single N-for-O substitution in a low-density model of amorphous InGaZnO4 at 5.53 g/cm³, where the removed O had bonds to Zn (2.07 and 2.17 Å) and In (2.09 and 2.15 Å) / r²SCAN (remark: a learned potential made the glass; not checked against measurements, and a related check on crystals missed; one site in one model) / charge-state transition level (+/-) referenced to the VBM 0.60 eV
electron-attachment-induced cleavage of vapor-phase GeH2(OH) into neutral GeH(OH) and the atomic hydrogen anion / CCSD(T)//ωB97X-D3(BJ) (remark: not checked against measurements) / thermochemical threshold Eth(0 K) 1.06 eV
β-Si3N4(0001) with 6.0 OH and 6.0 NH per nm², carrying the product of O-H* + MoO2(acac)2 → O-MoO2(acac)* + Hacac, H2 adsorbed, lateral cell area: 1.50 nm² / r2SCAN+rVV10 (remark: the slab has a lower form) / closest approach of the molecule's H to any surface O atom 2.70 Å / Bader charge of the adsorbate 0.00 e
Al,Sc-codoped m-HfO2 (P21/c), 3.12% Al and 3.12% Sc per cation site, compensating V_O on 1.56% of O sites, fully relaxed, single Hf30AlScO63 SQS / GGA-PBEsol (remark: not checked against measurements) / energy difference from the polar Pca2_1 phase, E − E(Pca2_1) -61.3 meV per formula unit
an N vacancy near the interface of Si3N4 on the polar faces of Al0.25Ga0.75N, 5.3 Å into the amorphous Si3N4 from interface 2, the N face, (000-1), of Al0.25Ga0.75N against Si3N4, at a site bonded to 3 Si / r²SCAN (remark: one site in one model; shallow levels aren't counted; includes a wider rearrangement of the stack) / q(EF = E_VBM), Al0.25Ga0.75N 3 e / charge state with the lowest formation energy for EF at the CBM of Al0.25Ga0.75N 1 e
Zn at the fcc Cu Σ7 (321)[-111] symmetric tilt GB, one solute per 0.96 nm² of boundary area / GGA-PBEsol (remark: the same calculation in r2SCAN missed its lab check) / impurity segregation energy from substitutional solution in bulk copper, energetically most favourable site (negative if bound) -0.15 eV
Si(100)-(2×1), with one Cl on each dimer atom, then modified (Cl replaced by F: 3.4 per nm²), recoil ejection of SiF from the surface, kick along the outward normal to the group SiF as a whole, which has 3 Si-Si bonds to the surface and whose Si lies 1.93 Å below the highest atom, 1.18 nm² cell at 0 K / PBEsol on r2SCAN geometries (remark: the same calculation in r2SCAN missed its lab check on differences between elements' cohesive energies) / energy cost of removing a neutral SiF group with both fragment and surface held rigid 6.17 eV
elemental tantalum in Im-3m, under uniaxial strain perpendicular to (111), in-plane lattice parameters fixed / r²SCAN / initial uniaxial-strain modulus 301 GPa
HfO2/SiO2 gate stack on Si0.75Ge0.25(001) biaxially strained to Si, Si atom (bonded to 2 Si at 2.39 to 2.45 Å and 1 Ge at 2.46 Å; 0.0 Å from the defect's centre; 0.1 Å into the Si0.75Ge0.25 from the Si0.75Ge0.25/SiO2 interface at the channel's upper face) at a Si dangling bond (backed by two Si and one Ge) (charge -1; 0.1 Å into the Si0.75Ge0.25 from the Si0.75Ge0.25/SiO2 interface at the channel's upper face) in a stack / r2SCAN ΔSCF on HSE06 geometries (remark: atoms' shifts narrowly missed their lab check; one small model of the interface; the alloy is an ordered stand-in; the frozen core made Si's shifts 12% too large in test molecules) / Si 2p BE shift vs. the same atom without the defect -1.38 eV
perovskite-type GdScO3, Pnma phase, no external stress, a ≤ b ≤ c in pseudocubic notation / r2SCAN+rVV10 / lattice parameter a 3.949 Å / b 3.952 Å / length of lattice vector c 3.952 Å / volume per f.u. 61.59 Å^3
4H-carborundum in P6_3mc, H_i-Mg_Si complex, 4H polytype, charge +1, spin 1, on the quasi-cubic site of Si, about Cs symmetry, nucleus: C with 3 Si at 1.85 to 1.87 Å and 1 Mg at 2.13 Å, with the most spin, mean of 2 alike / PBEsol on HSE06 geometries / isotropic HFCC for ¹³C 9.81 MHz / anisotropic ¹³C HFC A_aniso (A∥ = A_iso + 2A_aniso) 13.4 MHz / Voronoi atomic spin population ρ 0.299 electrons
wurtzite GaN in P63mc, Cu on Ga's site, in its lowest form at each charge / HSE (remark: a doubtful electronic state; not checked against measurements) / thermodynamic transition level ε(+1/0) relative to the valence band maximum at a hydrostatic volumetric strain of -1.5% 0.350 eV / thermodynamic transition level ε(+1/0) relative to the valence band maximum at a hydrostatic volumetric strain of +1.5% 0.365 eV / (+1/0) charge transition level above the VBM at -2% biaxial strain in the (001) plane 0.153 eV / (+1/0) charge transition level above the VBM at +2% biaxial strain in the (001) plane 0.240 eV / defect level E(+1/0) − Ev in the most stable orientation, uniaxially stressed along [100] to -1% strain 0.283 eV / defect level E(+1/0) − Ev in the most stable orientation, uniaxially stressed along [100] to +1% strain 0.287 eV
dissociative electron attachment to gas-phase TaH producing Ta⁻ and H / B2GP-PLYP-D3(BJ)//ωB97X-D3(BJ) (remark: not checked against measurements; includes a large, rough spin-orbit shift; a ground state's spin is unsure; an atom's spin-orbit lowering may be too small) / thermochemical threshold Eth(0 K) 2.48 eV
gas-phase bond cleavage in MoClBr3⁻ yielding MoClBr2 + Br⁻ / ωB97M-V//ωB97X-D3(BJ) (remark: not checked against measurements) / dissociation energy at 0 K 2.44 eV
gas-phase reaction SiBr4 → SiBr3 + Br / rev-vdW-DF2//PBE0-D3(BJ) / molar reaction enthalpy at 298 K 345.1 kJ mol⁻¹
the aqueous cleavage of the Ge-O bond of Ge(OH)3-OGe(OH)3 (a cluster model of GeO2) by acid hydrolysis with H3O⁺, 3 further explicit waters, etchant at 1 mol/L, associative path / ωB97M-V/C-PCM//B3LYP-D4 (remark: this method missed its lab check; the change with temperature is unreliable; probably too high, as the hydronium must stay beside the bond) / log10 of the Eyring rate constant per bond (s⁻¹) at 80 °C and 1 M etchant 1.0 / log10 of the Eyring rate constant per bond (s⁻¹) at 160 °C and 1 M etchant 0.9